DFT results

Bi2PdO4 (space group P4/ncc) was studied in r2SCAN, where its lattice thermal conductivity along a at 300 K by the Boltzmann equation in r2SCAN equals 4.85 W/(m K), its lattice thermal conductivity along b at 300 K by the Boltzmann equation in r2SCAN equals 4.85 W/(m K), its lattice thermal conductivity along c at 300 K by the Boltzmann equation in r2SCAN equals 5.66 W/(m K), its free path beyond which half of the heat is carried at 300 K by the Boltzmann equation in r2SCAN equals 58.8 nm, its mean lattice thermal conductivity with one isotope of each element at 300 K by the Boltzmann equation in r2SCAN equals 5.14 W/(m K) and its share of the heat-carrying phonons' scattering that is by four-phonon collisions at 300 K by the Boltzmann equation in r2SCAN equals 6.0 %.